MnAsTe$_{4}$ (P2/m); r2SCAN+rVV10; closest Mn–Te contact distance 2.69 Å; closest As–Te contact distance 2.84 Å
Fe(SO4)2 (C2/m); r2SCAN+rVV10; closest S–O contact distance 1.43 Å; closest Fe–O contact distance 1.91 Å
Sc8CN3 (R-3m); r2SCAN; closest Sc–N contact distance 2.23 Å; closest Sc–C contact distance 2.25 Å
GdRu$_{2}$SiC (Cmcm); r2SCAN; closest Ru–C contact distance 1.86 Å; closest Ru–Si contact distance 2.47 Å; closest Gd–C contact distance 2.67 Å
Sn$_{4}$As$_{3}$ (R$\bar{3}$m); r2SCAN+rVV10; closest Sn–As contact distance 2.76 Å
Pd$_{6}$Pt$_{3}$Sn (P2$_{1}$/m); r2SCAN; closest Pt–Sn contact distance 2.66 Å; closest Pd–Sn contact distance 2.68 Å; closest Pd–Pt contact distance 2.71 Å; closest Pd–Pd contact distance 2.73 Å
BiIn$_{2}$Se$_{4}$ (P4/nnc); r2SCAN+rVV10; closest In–Se contact distance 2.60 Å; closest Bi–Se contact distance 2.96 Å
monoclinic GeAs (C2/m); r2SCAN+rVV10; closest Ge–As contact distance 2.44 Å; closest Ge–Ge contact distance 2.45 Å
CaIn2O4 (Fd-3m); r2SCAN; closest In–O contact distance 2.20 Å; closest Ca–O contact distance 2.23 Å
LuNiBC (P4/nmm); r2SCAN; closest B–C contact distance 1.49 Å; closest Ni–B contact distance 2.07 Å; closest Lu–C contact distance 2.34 Å
Ba5In2Bi5 (C2/m); r2SCAN+rVV10; closest In–Bi contact distance 2.94 Å; closest Bi–Bi contact distance 3.27 Å; closest Ba–In contact distance 3.43 Å; closest Ba–Bi contact distance 3.62 Å
zircon lutetium vanadate; r2SCAN; closest V–O contact distance 1.71 Å; closest Lu–O contact distance 2.24 Å
HfVS$_{4}$ (C2/m); r2SCAN+rVV10; closest V–S contact distance 2.40 Å; closest Hf–S contact distance 2.51 Å
digallium trisulfide (R$\bar{3}$m); r2SCAN+rVV10; closest Ga–S contact distance 2.33 Å
CaV2O5 (Pmmn); r2SCAN+U; closest V–O contact distance 1.65 Å; closest Ca–O contact distance 2.32 Å
Y6RuO12 (R-3); r2SCAN; closest Ru–O contact distance 1.94 Å; closest Y–O contact distance 2.18 Å